Bi<sub>2</sub>Co<sub>2</sub>NbSc in No. 160 / PET-OMat-S (machine-learned potential) / B<sub>0</sub>: 110 GPa
Ba2LaNbO6 in Fm-3m / HSE06@PBE / calculated E<sub>gap</sub>: 4.9 eV
ordered Al<sub>0.2</sub>Sc<sub>0.8</sub>N in No. 87, ε_[001] = -0.75%, uniaxial / PET-MAD-S 1.6 (machine-learned potential) / elastic strain energy: 0.752 meV atom⁻¹ / σ (uniaxial, tension positive): -2.912 GPa
NiAs-type SnPt, ε_[1-100] = -1%, uniaxial / DFT-PBEsol / mean transverse strain ε<sub>trans</sub>: 0.401 %
hcp Fe in P63/mmc / DFT-PBEsol / elastic constant C<sub>13</sub>: 166.6 GPa / elastic constant C<sub>33</sub>: 664.9 GPa / elastic constant C<sub>44</sub>: 185.6 GPa
titanium diselenide, sheet / PET-MAD-S 1.6 (machine-learned potential) (remark: without LO-TO splitting) / highest optical phonon frequency at Γ: 313 cm-1
Al<sub>2</sub>GaY<sub>3</sub>N<sub>6</sub> in No. 156, at the lattice parameters of In<sub>3</sub>GaAl<sub>2</sub>N<sub>6</sub> / optB88-vdW / calculated E<sub>gap</sub>: 1.6 eV
Al<sub>2</sub>TaTi in No. 12 / DFT-PBEsol / mean density of states in a window of roughly ±0.4 eV centred on E<sub>F</sub>: 0.633 states/eV per atom
ordered GaSb<sub>0.75</sub>P<sub>0.25</sub> in No. 215, ε<sub>biax</sub> = -0.5% in the (001) plane / PET-OMat-S (machine-learned potential) / elastic strain energy: 0.342 meV atom⁻¹ / direction-averaged in-plane stress σ<sub>ip</sub> (positive for tension): -0.408 GPa
ZrAsBr, sheet, +1.2% in-plane uniaxial strain perpendicular to the shortest lattice vector / DFT-PBEsol (remark: doubtful) / ionization energy: 5.2 eV
Ga<sub>12</sub>FeY<sub>4</sub> in No. 229 / DFT-PBE / ΔE<sub>f</sub>: -0.5 eV atom⁻¹
zinc-blende CdTe in F-43m, +2.4% biaxial strain in the (001) plane, other dimensions held / PBE+SOC / calculated E<sub>gap</sub>: 0.1 eV; vs experiment: unstrained CdTe (zinc blende, F-43m): band gap = 1.5 eV
AlTlCu in No. 69 / DFT-PBE / mean density of states in a window of roughly ±0.2 eV centred on E<sub>F</sub>: 0.411 states/eV per atom
TaLi<sub>5</sub>O<sub>5</sub> in No. 12, ε_[100] = +1.6%, uniaxial / DFT-PBE / calculated E<sub>gap</sub>: 3.7 eV
rhodium dioxide, sheet, +1% in-plane biaxial strain / DFT-PBEsol / work function: 6.9 eV
tantalum arsenide in No. 225 / WC / mean atomic volume: 18 Å³/atom
Mg3CdZn2O6 in P3m1, +2% biaxial strain in the (0001) plane, other dimensions held / DFT (LDA) / calculated E<sub>gap</sub>: 0.7 eV
Re<sub>2</sub>AuCuO<sub>8</sub> in No. 82 / DFT-PBE / electron effective mass: 1.05 m0
Co<sub>2</sub>ScKO<sub>6</sub> in No. 123 / DFT-PBEsol / total magnetic moment per atom: 0.3 μB per atom
ordered Sn<sub>0.25</sub>Ge<sub>0.75</sub>O<sub>2</sub> in No. 12, ε_[001] = -0.5%, uniaxial / HSE06@PBE / calculated E<sub>gap</sub>: 3.4 eV
NbHfEuKO<sub>6</sub> in No. 129 / HSEsol / total magnetic moment per atom: 0.7 μB per atom
Al<sub>2</sub>Ga<sub>6</sub>TeSe<sub>7</sub> in No. 156, ε<sub>biax</sub> = +0.5% in the (10-10) plane / SevenNet-l3i5+D3(BJ) (machine-learned potential) / mean atomic volume: 26 Å³/atom
ordered BeTe<sub>0.5</sub>S<sub>0.5</sub> in No. 115 / DFT-PBE / B<sub>0</sub>: 70 GPa
BiTaNa<sub>2</sub>O<sub>6</sub> in No. 123 / MACE-MPA-0 (machine-learned potential) / lowest Γ-point phonon frequency excluding acoustic modes (imaginary reported as negative): -122.8 cm-1
Ca2SnTeO6 in C2/m, +0.5% biaxial strain in the (001) plane / DFT-PBE / calculated minimum direct band gap: 1.908 eV
Al<sub>6</sub>FeMo in No. 12, ε<sub>biax</sub> = +1.2% in the (100) plane / DFT (LDA) / mean density of states in a window of roughly ±0.2 eV centred on E<sub>F</sub>: 0.521 states/eV per atom / elastic strain energy: 3.637 meV atom⁻¹ / direction-averaged in-plane stress σ<sub>ip</sub> (positive for tension): 3.503 GPa
PbZrBa<sub>2</sub>O<sub>6</sub> in No. 123 / SevenNet-l3i5+D3(BJ) (machine-learned potential) (remark: without LO-TO splitting) / highest optical phonon frequency at Γ: 663 cm-1
FeMnTa in No. 38, ε_[100] = -1%, uniaxial / DFT-PBEsol / mean density of states in a window of roughly ±0.4 eV centred on E<sub>F</sub>: 1.284 states/eV per atom / spin polarization P close to the Fermi level: -1.24 % / maximum spin magnetic moment on a single atom: 0.599 μ_B / elastic strain energy: 1.444 meV atom⁻¹ / σ (uniaxial, tension positive): -3.448 GPa
InAlSc<sub>2</sub>Y<sub>2</sub>N<sub>6</sub> in No. 10 / DFT (r2SCAN) / mean atomic volume: 12 Å³/atom
ordered Sn<sub>0.25</sub>Si<sub>0.25</sub>Ge<sub>0.5</sub> in No. 115 / GFN1-xTB (tight binding) / lowest Γ-point phonon frequency excluding acoustic modes (imaginary reported as negative): 26.02 cm-1
wurtzite cadmium sulfide in No. 186, at 3 GPa / DFT-PBEsol (remark: doubtful) / mean high-frequency relative permittivity: 6.223 / static refractive index n(0) averaged over directions: 2.495; vs experiment: CdS (P63mc) at ambient pressure: electronic permittivity = 5.3, refractive index = 2.5 (visible spectrum)
zirconium silicon sulfide in No. 129, ε<sub>biax</sub> = -1.2% in the (001) plane / DFT-PBEsol / elastic strain energy: 5.071 meV atom⁻¹ / direction-averaged in-plane stress σ<sub>ip</sub> (positive for tension): -3.864 GPa